First-principles data

HSE06 predicts that the Te$_{\mathrm{P}}$–V$_{\mathrm{P}}$ center in GaP (charge +1, spin 1/2, about C1 symmetry, nucleus: Te with 4 Ga at 2.62 to 2.89 Å, part of the defect, 4.24 Å from the atom with the most spin) (remark: this charge is never the stable one; the isotropic part lacks core polarization; in a test radical the isotropic part was over 25% off the all-electron value) has a tellurium-125 principal hyperfine constant smallest in magnitude of -124 MHz, a tellurium-125 hyperfine principal value, middle by magnitude of -126 MHz and a tellurium-125 hyperfine principal value, largest by magnitude of -167 MHz.

r²SCAN predicts that the point defect Al$_{\mathrm{As}}$ in AlAs (spin magnetic moments of 2 and 1 μB in charge states 0 and -1, respectively) (remark: such barriers missed their lab check, and real ones can be far lower) has a ΔE$_b$ for e⁻ capture (Marcus), initial charge state 0 of 0.34 eV and a nonradiative hole capture barrier in the Marcus approximation, charge state -1 before capture of 0.50 eV.

HSE06 gives the point defect Ta$_{\mathrm{i}}$ in alpha-Al$_2$O$_3$ (spin magnetic moments of 1 and 2 μB in charge states +2 and +1, respectively) (remark: one charge is never the lowest (negative U); such barriers missed their lab check, and real ones can be far lower) a classical electron trapping barrier from configuration-coordinate potential energy curves, defect charge +2 before capture of 0.75 eV and a ΔE$_b$ for e⁻ capture (Marcus), initial charge state +2 of 0.73 eV.

LAK on r2SCAN geometries gives an O atom (bonded to 1 In, 2 Ga and 1 Zn; 3.01 Å from the defect) at interstitial H (charge -1; as H on metal; nearest metals Ga at 1.5 Å, Ga at 2.7 Å, Ga at 2.8 Å, Ga at 3.2 Å and Zn at 3.3 Å) in reduced-density amorphous InGaZnO$_4$ (ρ = 5.53 g cm⁻³) (remark: such values missed their lab check; a learned potential made the glass; usually not the lowest form at this charge; includes a lasting rearrangement of the glass) a NQCC C_Q for ¹⁷O of 2.05 MHz.

binary-encounter-Bethe (BEB) theory on G0W0 levels//ωB97X-D3(BJ) predicts that gaseous Hf(NMe2)(OH)2 (name: (dimethylamido)dihydroxohafnium) (remark: not checked against measurements) has a 50 eV total electron ionisation (EI) cross-section of 17.4 Å², a 70 eV total electron ionisation (EI) cross-section of 18.4 Å², a 100 eV total electron ionisation (EI) cross-section of 17.9 Å², a 200 eV total electron ionisation (EI) cross-section of 14.4 Å², a 500 eV total electron ionisation (EI) cross-section of 8.52 Å² and a 1000 eV total electron ionisation (EI) cross-section of 5.19 Å².

HSE06 predicts that K adatom on free-standing monolayer GaSe (remark: such sites, shapes and spins missed their lab check) has a perpendicular height of the K atom above the sheet's outermost atomic plane for q = -1 of 2.38 Å and a Bader partial charge on the K atom, cell charge -1 of 0.86 e.

r2SCAN with half a core hole predicts that an O atom (neighbours Ga at 1.88 Å (which has 5 O), In at 2.11 Å (6 O), In at 2.14 Å (6 O), In at 2.43 Å (6 O)) in amorphous In-Ga oxide (In:Ga = 1:2) (defect-free, quenched sample 4, 1 eV broadening, energy scale calibrated to ZnO's measured peak) (remark: such values missed their lab check; a learned potential made the glass) has an O K-edge absorption onset at a cross section of 0.25 Mb of 532.52 eV, an E$_{centroid}$ (O K-edge XAS, 528–548 eV) of 538.80 eV, an energy of the 1st of 4 peaks in the oxygen K-edge X-ray absorption spectrum of 535.0 eV, an O K-edge XAS peak position (peak 2 of 4) of 537.2 eV, an energy of the 3rd of 4 absorption maxima at the oxygen K edge of 539.9 eV and a location of the 4th of 4 maxima in the O K-edge absorption cross-section of 542.1 eV.

HSE06 on r2SCAN geometries predicts that an O atom (bonded to 1 Ga and 2 Zn; 2.81 Å from the defect) at an O vacancy holding one H (charge +1; as H on metal; the missing O was bonded to 4 Zn; nearest metals Zn at 1.8 Å, Zn at 1.9 Å, Zn at 2.6 Å, Zn at 2.7 Å and Zn at 3.1 Å) in amorphous gallium-zinc oxide (1:5 Ga:Zn) (remark: such values missed their lab check; a learned potential made the glass) has a NQCC C_Q for ¹⁷O of 3.74 MHz.

LC-ωPBE-D3(BJ)/SMD//B3LYP-D4 gives the aqueous reaction with reactants HF and Si(OH)(GeH$_3$)$_2$(SiH$_3$) and products SiF(OH)(GeH$_3$)(SiH$_3$) and GeH$_4$ (un-ionized molecules at 1 M in pure water, without explicit solvation) (remark: checked against only a few measurements; the continuum hydrates HF too weakly) a Gibbs free energy of reaction at 25 °C of -107.9 kJ mol⁻¹.

r²SCAN gives W (No. 223) (A15 crystal, shear plane (011), shear direction [100], cell otherwise free to relax) (remark: not checked against measurements) an engineering shear strain γ$_m$ corresponding to the stress maximum of 25.8 %.

HSE06 ΔSCF on r2SCAN+rVV10 geometries predicts that a surface F atom (bonded to Al; 0.1 Å below the adsorbate-free surface's top heavy atom; F-Al 1.67 Å; one of 2 alike) beside intact adsorbed aniline on AlN(0001), with three F for every four top Al atoms (coverage 1.00 per nm²) (remark: its lab check passed, but had no case like this; the slab has an unscreened polarization field; the slab's own field lowers the top's lines by roughly 0.55 eV against the substrate's; a bond of the surface opens) has a F 1s binding energy (referenced to the vacuum level of the adsorbate-free surface, calibrated to one measured line) of 690.65 eV.

r2SCAN+rVV10 gives Ge(111), with one Cl on each top Ge atom, after adsorbing 21.7 O per nm² (1.25 nm² cell) (remark: a rebuilt layer, which a real surface needn't reach; this method missed its lab check on level shifts) a VBM of the upper half of the slab vs. vacuum of -6.38 eV and an E$_{CBM}$ − E$_{vac}$ for the slab's top half of -4.43 eV.

r2SCAN on HSE06 geometries predicts that the Mn$_{\mathrm{Ga}}$–Zn$_{\mathrm{Ga}}$ center in GaN (charge 0, spin 3/2, about Cs symmetry, nucleus: Ga with 4 N at 1.91 to 2.00 Å, 3.2 Å from the atom with the most spin, mean of 2 alike) (remark: the isotropic part lacks core polarization; in a test radical the isotropic part was over 25% off the all-electron value) has a ⁶⁹Ga isotropic hyperfine coupling of 28.9 MHz and a b(⁶⁹Ga) (axial hf term, A∥ = a + 2b) of 1.69 MHz.

PBEsol on HSE06 geometries predicts that the P$_{\mathrm{Si}}$–V$_{\mathrm{O}}$ center in HfSiO$_4$ (No. 141) (charge 0, spin 1/2, about Cs symmetry, nucleus: Si with 4 O at 1.63 Å, 7.21 Å from the atom with the most spin) (remark: this charge is never the stable one) has a Voronoi spin population of the atom of 0.003 electrons.

RPBE predicts that the Σ59 (553)[1-10] symmetric tilt grain boundary in fcc Cu (pulled along its normal at 0 K with the lateral lattice held, 50-site bicrystal 2.5 Å across at its narrowest with boundaries 12 Å apart, 450 eV cutoff, strain counted from the clean bicrystal's length, tension positive) has a normal component of stress at 0% extension of -0.1 GPa, a normal component of stress at 3% extension of 4.3 GPa, a normal component of stress at 6% extension of 7.2 GPa, a normal component of stress at 9% extension of 9.5 GPa and a normal component of stress at 9.75% extension of 9.3 GPa.

harmonic transition-state theory on r2SCAN+rVV10//rev-vdW-DF2 predicts that the reaction IrO(Cp)* → IrO* + (Cp)* on Ir(100) (remark: the same calculation in rev-vdW-DF2 missed its lab check on barriers) has a log10 of the backward rate constant in site⁻¹ s⁻¹ at 300 °C and unit coverages of -1.9.

ωB97M-V/C-PCM//B3LYP-D4 gives HF$_2$⁻ attack on a Ge(OGeH$_3$)(OH)$_2$-OGeH$_3$ cluster representing GeO$_2$ with Ge–O bond rupture in aqueous medium (1 M etchant, 3 more waters treated explicitly, associative channel) (remark: this method missed its lab check) a relative Gibbs energy of the pre-reactive complex (25 °C, separated reactants as zero) of 18.7 kJ mol⁻¹, a Gibbs free energy change at 25 °C from the separated reactants to transition state 1 (Ge-F bond-forming step) of 26.4 kJ mol⁻¹, a Gibbs free energy of the first intermediate (adduct) relative to the separated reactants at 25 °C of 3.3 kJ mol⁻¹, a ΔG‡(TS2, H transfer) measured from the separated reactants at 25 °C of 19.8 kJ mol⁻¹, a Gibbs free energy change from the separated reactants to the second intermediate, an adduct, at 25 °C of 12.1 kJ mol⁻¹ and a free energy at 25 °C of the third activated complex (cleavage of the Ge-O bond) with the separated reactants taken as zero of 27.9 kJ mol⁻¹.

r2SCAN+rVV10 gives the reaction O-BBr2* + H2O → O-BBr(OH)* + HBr (co-reactant's ligand exchange; following O-H* + BBr3 → O-BBr2* + HBr; the grafted B is bonded to one O of the surface) on SiO$_2$(101) (α-cristobalite, 4.9 single silanols/nm²) (1.63 nm² surface cell) (remark: not checked against measurements) a pre-reaction adsorption energy (negative = energetically favorable) of -1.17 eV, an energy of the separated products relative to the separated reactants of -0.61 eV, a reaction energy ΔE at the best site sampled, with reactants and products at infinite separation of -0.77 eV, a ΔE$_{rxn}$ from separated reactants to products still adsorbed on the surface of -1.01 eV and a desorption energy of the gas-phase product of 0.40 eV.

r²SCAN predicts that an excess Zr atom in non-crystalline Ta$_{39}$Al$_{14}$N$_{47}$ (starting positions at the largest voids, after relaxation, mean over sites) (remark: a learned potential made the glass) has a Bader effective charge of Zr at its stable site, positive for electron loss of 1.93 e, a volume assigned to zirconium at rest by Bader partitioning of the charge density of 12.2 Å3, a Zr magmom, relaxed site of 0 Bohr magnetons and a distance from Zr to its nearest neighbor at rest of 2.14 Å.

r2SCAN+rVV10 gives a surface O atom (bonded to H and Zn, and to Al of the adsorbate; donating an H bond to O; 0.5 Å above the adsorbate-free surface's top heavy atom) beside the adsorbed product of the step O-H* + AlMe2(OiPr) → O-AlMe(OiPr)* + CH4 on hydroxylated wurtzite ZnO(0001) (5.6 bridging OH/nm²) (coverage 0.92 × 10¹⁴ cm⁻²) (remark: the slab has an unscreened polarization field; the product may have lower forms) a d_O-H of 0.98 Å, a d_O-Zn of 2.00 Å, an oxygen–aluminum bond distance to the adsorbate of 1.78 Å and a donated H-bond length (H···O) of 1.78 Å.

harmonic transition-state theory on optB88-vdW//rev-vdW-DF2 gives the reaction SiH3N(CH3)2* → N(CH3)2* + SiH3* on Si-terminated Mo3Si(110) precovered with 17.7 Mo per nm² (1.35 nm² cell) (remark: the same calculation in rev-vdW-DF2 missed its lab check on clean surfaces' barriers; it may split as it lands; may be too fast, as any rise to the separated fragments isn't counted; further bonds break past the saddle) a log10(k$_f$/s⁻¹) at 200 °C of 12.1, a log10(k$_f$/s⁻¹) at 300 °C of 12.4 and a log10(k$_f$/s⁻¹) at 400 °C of 12.6.

ωB97M-V/C-PCM//B3LYP-D4 predicts that the aqueous oxidation of the Si-Si bond of Si(OH)3-SiH2BH3⁻ (a cluster model of boron-doped silicon) by HO2⁻ (microsolvated by 3 additional H2O, c(etchant) = 1 mol/L, oxidation in multiple steps) (remark: this method missed its lab check; continuum solvation is poor at so high a charge) has a ΔG‡(25 °C, largest rise from reactants or any earlier minimum) of 52.2 kJ mol⁻¹ and a per-bond log10 TST rate (rate in s⁻¹) for 1 M etchant at T = 25 °C of 3.6.

DD-r2SCAN predicts that the Au$_{\mathrm{Si}}$–Mn$_{\mathrm{i}}$ center in Si (spin magnetic moments of 4 and 5 μB in charge states 0 and -1, respectively) (remark: such values missed their lab check) has a vertical emission energy for recombination of a conduction band electron with the defect in charge state 0 of 0.25 eV, a Franck-Condon photoionization energy for electron release from charge -1 of 0.42 eV, an E$_{em}$^vert (h⁺ capture, initial q = -1) of 0.73 eV and a vertical hole photoionization energy of the defect in charge state 0 of 0.90 eV.

harmonic transition-state theory on optB88-vdW//rev-vdW-DF2 gives ZrF$_3$* ⟶ ZrF$_2$* + F* on the Si-terminated ZrSi$_2$(021) surface (c < a < b) (remark: the same calculation in rev-vdW-DF2 missed its lab check on barriers) a log10(k$_f$/s⁻¹) at 200 °C of 2.7, a log10(k$_f$/s⁻¹) at 300 °C of 4.5, a log10(k$_f$/s⁻¹) at 400 °C of 5.7 and a log10 of the backward rate constant in site⁻¹ s⁻¹ at 300 °C and unit coverages of 7.4.

RPBE gives CoSi (No. 198) (B20 structure, tension along [110], transverse stresses relaxed) a true stress at 1% elongation of 2.78 GPa, a true stress at 2.5% elongation of 6.60 GPa, a true stress at 5% elongation of 12.0 GPa, a true stress at 7.5% elongation of 16.5 GPa, a true stress at 10% elongation of 20.0 GPa and a true stress at 12.5% elongation of 22.5 GPa.

HSE06 gives O interstitial in an amorphous Ga-Zn mixed oxide (Ga:Zn = 1:2 by moles of metal) (site stable as a peroxide at charge 0, O coordinated by Ga (1.94 Å) and Ga (1.94 Å), its partner O by Zn (2.05 Å) and Zn (2.06 Å), with E$_F$ at the CBM and the chemical potential taken from ½O$_2$) (remark: a learned potential made the glass; not checked against measurements, and a related check on crystals missed; one site in one model; a lower form exists; includes a lasting rearrangement of the glass) an E$_{form}$, charge state -2 of -2.06 eV.

DD-RSH-CAM gives the point defect Na$_{\mathrm{i}}$ in Ga$_7$AlAs$_8$ (No. 216) (alloy with an ordered atomic arrangement) (remark: a lower state may be missing; this method missed its lab check) a highest stable charge q of 1 e and a minimum stable charge state of 0.00 e.

r2SCAN-D4//ωB97X-D3(BJ) gives the gas-phase dissociative ionization e⁻ + VCl3(NHtBu) → VCl2(NHtBu) + Cl⁺ + 2 e⁻ (remark: not checked against measurements) a thermodynamic threshold energy at 0 K of 16.78 eV.

r2SCAN with a full core hole gives an O atom (neighbours Ga at 1.87 Å (which has 4 O), In at 2.08 Å (5 O), In at 2.19 Å (6 O); 3.76 Å from the defect) at an O vacancy (charge 0; the missing O was bonded to 2 In, 1 Ga and 1 Zn; nearest metals Zn at 1.5 Å, Ga at 1.6 Å, In at 2.7 Å, In at 2.7 Å and Zn at 3.2 Å) in amorphous mixed oxide of indium, gallium and zinc in the atomic proportions 2:1:2 (convolved with a 1 eV broadening function, energies calibrated on the observed peak of ZnO) (remark: not checked against measurements; a learned potential made the glass) an oxygen K-edge photoabsorption cross section at peak 1 of 3 of 1.06 Mb, a σ$_{abs}$ at O K-edge peak 2 of 3 of 0.77 Mb and a photoabsorption cross-section σ at the 3rd of 3 O K-edge peaks of 0.47 Mb.

binary-encounter-Bethe (BEB) theory on G0W0 levels//ωB97X-D3(BJ) predicts that gaseous SnH2(tBu) (name: (tert-butyl)dihydridotin) (remark: this method missed its lab check) has a peak value of the total electron ionisation cross-section Q$_{ion}$ of 17.3 Å².

HSE06 ΔSCF predicts that an O atom (bonded to 3 Al at 1.77 to 1.87 Å; 2.4 Å from the defect's centre; 5.3 Å into the amorphous Al2O3 from the other interface) at an O vacancy (charge 0; 5.2 Å into the amorphous Al2O3 from the interface) in a stack of amorphous Al2O3 on amorphous InGa3Zn2O8 (remark: atoms' shifts narrowly missed their lab check; one small model of the interface) has an O 1s binding energy shift with respect to the same atom without the defect of -0.04 eV.

DD-r2SCAN gives the point defect Sb$_{\mathrm{Si}}$ in sinoite (Si$_2$N$_2$O) (N↑ − N↓ equivalent to 1 μB at q = -2 and 0 μB at q = -3, higher-lying local minimum at q = -2) (remark: one charge is never the lowest (negative U); the same atoms are lower as another defect; such values missed their lab check) a vertical emission energy for recombination of a conduction band electron with the defect in charge state -2 of 0.45 eV, a Franck-Condon photoionization energy for electron release from charge -3 of 3.18 eV, an E$_{em}$^vert (h⁺ capture, initial q = -3) of 4.87 eV and a vertical hole photoionization energy of the defect in charge state -2 of 7.59 eV.